Simulation summary

HSE06 gives a B dopant on a Ca site (B_Ca) in CaF2 [Fm-3m, #225] a d_NN(B–F) at q = -3 of 1.46 angstrom and an off-center distance of the B dopant, charge state -3 of 1.79 angstrom.
r2SCAN gives a B dopant on a F site (B_F) in tetragonal MgF2 (remark: this charge state isn't settled) a d_NN(B–F) at q = +2 of 1.48 angstrom, an off-center distance of the B dopant, charge state +2 of 1.65 angstrom, a d_NN(B–Mg) at q = -1 of 2.17 angstrom, an off-center distance of the B dopant, charge state -1 of 0.52 angstrom, a d_NN(B–Mg) at q = -2 of 2.21 angstrom and an off-center distance of the B dopant, charge state -2 of 1.24 angstrom.
r2SCAN predicts that a B dopant on a F site (B_F) in α-AlF3 (remark: this charge state isn't settled) has a d_NN(B–F) at q = +4 of 1.40 angstrom, an off-center distance of the B dopant, charge state +4 of 2.10 angstrom, a d_NN(B–F) at q = +2 of 1.36 angstrom, an off-center distance of the B dopant, charge state +2 of 1.43 angstrom, a d_NN(B–F) at q = +1 of 1.40 angstrom and an off-center distance of the B dopant, charge state +1 of 0.88 angstrom.